Calculated properties

Compound; Symmetry; Case; Theory; Remark; Result
Ag2Al2S3Se; C2; Sb substituting for S (site 1 of 2), 1 in 12; DSH; -; net spin moment of the cell 1 μB
hexagonal In3Sc10Te3; #189; neutral V_Sc defect (next to 3 In, 2 Sc and 3 Te), 32-site supercell; r²SCAN+rVV10; -; density of states within about 0.4 eV of the Fermi level 0.738 states/eV per atom
Ti2Ni2GeSi; Pmc21; (010) surface, 14.0 Å film; HSE06; doubtful: it includes the strain energy of another functional's geometry; surface energy 2.59 J/m2
tetragonal ZnBr2; #122; Hg_Zn defect, substitution level 1/10; PBEsol+D3(BJ); doubtful: it includes the strain energy of another functional's geometry; substitution energy 1.00 eV
monoclinic Al4Cu2Co (110); #12; thickness t = 7.9 Å; PBEsol; -; density of states within about 0.2 eV of the Fermi level 0.538 states/eV per atom
monoclinic SrAsH (110); #11; thickness t = 12.6 Å; r2SCAN; -; ionization energy 3.76 eV
PdIrNb2; -; slab model of the (110) surface, approximately 8 Å thick, with V on the outermost Nb sites; vdW-DF2; -; work function 4.16 eV
Sn2Pd8Pt; -; slab model of the (001) surface, thickness t ≈ 12 Å (ordered-cell indices), Au substitution at the outermost Pd sites; AM05; -; work function 4.58 eV